compound  space group  system  functional  result  experimental value
InGdTl2Te4  I-42m  -  r2SCAN+rVV10  ρ 7.46 g/cm3; decomposition energy (negative if stable) 95 meV/atom; cohesive energy per atom 3.46 eV per atom  -
Bi2PbO4  C2/m  -  r2SCAN+rVV10  ρ 9.03 g/cm3; cohesive energy per atom 4.06 eV per atom  -
L10 VIr  P4/mmm  -  r²SCAN  ρ 14.71 g/cm3; cohesive energy per atom 6.46 eV per atom; electronic DOS g(E_F) 0.784 per eV per atom  -
NiRb2P2  Cmcm  -  r²SCAN  ρ 3.49 g/cm3; decomposition energy (negative if stable) 260 meV/atom; cohesive energy per atom 2.89 eV per atom; electronic DOS g(E_F) 0.44 per eV per atom  -
rock-salt MgSe  Fm-3m  -  r²SCAN  ρ 4.18 g/cm3; decomposition energy (negative if stable) 11 meV/atom; cohesive energy per atom 3.58 eV per atom  density 4.21 g/cm³ (rock salt); MgSe (phase not stated): cohesive energy 662 kJ/mol (heats of formation)
indium(III) chloride (InCl3)  R-3c  ISPIN = 1  r²SCAN  ρ 3.71 g/cm3; cohesive energy per atom 2.90 eV per atom  InCl3 (C2/m): density 3.45 g/cm³, cohesive energy 2.92 eV per atom (heats of formation)
orthorhombic SnTi3  -  ISPIN = 1  r²SCAN  ρ 6.09 g/cm3; electronic DOS g(E_F) 0.67 per eV per atom  SnTi3 (P63/mmc): density 6 g/cm³
Ti3Mg2Ba2O10  P4/mmm  -  GGA-PBE  ρ 5.17 g/cm3; decomposition energy (negative if stable) 133 meV/atom; cohesive energy per atom 6.05 eV per atom; electronic DOS g(E_F) 0.21 per eV per atom  -
Al3BO6  P-1  -  r²SCAN  ρ 3.80 g/cm3; cohesive energy per atom 6.41 eV per atom  -
SnCaF6  Fm-3m  -  GGA-PBE  ρ 2.92 g/cm3; decomposition energy (negative if stable) -124 meV/atom; cohesive energy per atom 4.57 eV per atom  -
BeVSi  Pnma  -  r²SCAN  ρ 4.45 g/cm3; cohesive energy per atom 4.74 eV per atom; electronic DOS g(E_F) 0.51 per eV per atom  -
Ba3SiO4I2  C2/c  -  GGA-PBE  ρ 4.66 g/cm3; decomposition energy (negative if stable) -34 meV/atom; cohesive energy per atom 5.20 eV per atom  -